First-principles data

At the VASP (PBE-TS) level, LAU-type AlPO4 at 380 K and 3 bar (5% Cl2 in N2, emptied to 0.02 bar) shows a working capacity of 0.460 mmol/g.

According to VASP (rev-vdW-DF2), SiGeO4 with the STF topology at 320 K and 2 bar (5% Cl2 in N2, emptied to 0.02 bar) has a working capacity of 0.293 mmol/g.